DFT results

Within HSE06-D3(BJ)//r2SCAN+rVV10, the reaction O-H* + O-Mg(C5H5)* → (O)2Mg* + CpH (later ligand exchange; following O-H* + MgCp2 → O-Mg(C5H5)* + CpH; the grafted Mg is bonded to one O and one OH of the surface) on amorphous SiO2 with 4.1×10¹⁴ OH/cm² (1.45 nm² cell) (remark: r2SCAN+rVV10 missed its lab check on barriers; one patch of a glass that a learned potential made) is found to have an activation barrier of 0.69 eV, a reverse barrier (from the adsorbed products) of 0.46 eV and an overall barrier (largest rise from any state to a later one, desorption included) of 1.58 eV.